Calculated properties

dhcp aluminium, (0001) facet, 4.7 Å film
functional: EAM (force field)
surface energy γ: 0.85 J/m^2
measured: Al (Fm-3m): mean surface energy = 1.14 J/m² (at 23-32% of melting temperature, possibly oxidized surface, void annealing)

Ge3SSeTe (Cm), (010) facet, 4.0 Å film
functional: GGA-PBEsol
surface energy γ: 0.27 J/m^2

CaMg2Sb2 (P-3m1), (0001) surface, 7.6 Å film
functional: PET-MAD-S 1.6 (machine-learned potential)
surface energy γ: 0.59 J/m^2

rock-salt ZrN (Fm-3m), (001) surface, 9.2 Å film
functional: vdW-DF
remark: doubtful: it includes the strain energy of another functional's geometry
surface energy γ: 1.51 J/m^2

TiTa3C3 (R3m), (11-20) facet, 6.1 Å film
functional: LDA
surface energy γ: 3.92 J/m^2

alpha-cristobalite silicon(IV) oxide (P43212), (001) facet, 7.0 Å film
functional: GGA-PBEsol
surface energy γ: 2.08 J/m^2
measured: SiO2 (amorphous): mean surface energy = 0.26 J/m² (296 K, total surface energy (enthalpy), heat of solution)

alabandite (manganous sulfide), (001) facet, 5.1 Å film
functional: SevenNet-l3i5 (machine-learned potential)
remark: not the ground state
surface energy γ: 0.20 J/m^2

TaMn2Al (Fm-3m), (110) facet, 4.2 Å film
functional: GGA-PBEsol
surface energy γ: 2.62 J/m^2

GaAl4Sb5 (R3m), (11-20) facet, 6.6 Å film
functional: GGA-PBE
surface energy γ: 0.55 J/m^2

Heusler Co2MnSi (Fm-3m), (110) surface, 3.9 Å film
functional: r²SCAN
remark: doubtful: it includes the strain energy of another functional's geometry
surface energy γ: 2.45 J/m^2

orthorhombic NaO4Cl (Cmcm), (001) surface, 10.7 Å film
functional: MACE-MPA-0 (machine-learned potential)
surface energy γ: 0.16 J/m^2

SnGe4Se2Te3 (Cm), (010) facet, 6.2 Å film
functional: GGA-PBE
remark: doubtful: it includes the strain energy of another functional's geometry
surface energy γ: 0.31 J/m^2

Cd2SeTe (P3m1), (11-20) facet, 4.5 Å film
functional: GGA-PBEsol
surface energy γ: 0.23 J/m^2

CsI (Fm-3m), (110) surface, 10.8 Å film
functional: SCAN
remark: doubtful: it includes the strain energy of another functional's geometry
surface energy γ: 0.17 J/m^2

AgBiPI (R3m), (11-20) facet, 4.1 Å film
functional: GGA-PBEsol
surface energy γ: 0.32 J/m^2

Ni2GeSi (Pmc21), (010) surface, 11.2 Å film
functional: LDA
surface energy γ: 2.41 J/m^2

β-trisilicon tetranitride, (0001) facet, 5.8 Å film
functional: rVV10
remark: doubtful: it includes the strain energy of another functional's geometry
surface energy γ: 2.84 J/m^2
measured: Si3N4 (phase not stated): mean surface energy = 1.8 J/m² (powder, clean, not oxidised)

Hf2ZrTi2N5 (Imm2), (010) facet, 4.4 Å film
functional: LDA
remark: doubtful: it includes the strain energy of another functional's geometry
surface energy γ: 1.92 J/m^2

AlB2N3 (P3m1), (11-20) surface, 8.2 Å film
functional: revPBE+D3(BJ)
remark: doubtful: it includes the strain energy of another functional's geometry
surface energy γ: 2.05 J/m^2

Fe3Ni2 (C2/m), (001) surface, 11.0 Å film
functional: GGA-PBE
surface energy γ: 2.30 J/m^2

O2-lithium cobalt dioxide, (11-20) facet, 7.0 Å film
functional: GGA-PBEsol
surface energy γ: 2.29 J/m^2

wurtzite MgTe (P63mc), (11-20) surface, 13.7 Å film
functional: r²SCAN
surface energy γ: 0.35 J/m^2

InGa4As5 (Imm2), (100) facet, 6.2 Å film
functional: GGA-PBE
surface energy γ: 0.56 J/m^2

TaV2W3 (Cmmm), (010) facet, 4.4 Å film
functional: LDA
surface energy γ: 3.22 J/m^2

W4Mo (C2/m), (100) facet, 6.4 Å film
functional: GGA-PBEsol
surface energy γ: 3.96 J/m^2

PdNiSi2 (P21/m), (010) surface, 6.8 Å film
functional: r²SCAN
remark: doubtful: it includes the strain energy of another functional's geometry
surface energy γ: 1.65 J/m^2

AlTaO4 (aluminum orthotantalate) (C2/m), (110) facet, 7.2 Å film
functional: PET-OMAD-S+D3(BJ) (machine-learned potential)
surface energy γ: 1.21 J/m^2

WTiO4 (Pmma), (100) surface, 7.9 Å film
functional: r²SCAN
remark: doubtful: it includes the strain energy of another functional's geometry
surface energy γ: 1.06 J/m^2

Hf2CSi (Imm2), (100) facet, 4.6 Å film
functional: r²SCAN
surface energy γ: 1.88 J/m^2

Ca2Ge (dicalcium germanide) (Pnma), (010) facet, 4.8 Å film
functional: GGA-PBEsol
surface energy γ: 0.66 J/m^2

TaN (tantalum(III) nitride) (P-62m), (10-10) facet, 16.5 Å film
functional: GGA-PBEsol
surface energy γ: 2.99 J/m^2

MoSi2-type Hf2Cu, (001) facet, 5.5 Å film
functional: GGA-PBEsol
surface energy γ: 2.67 J/m^2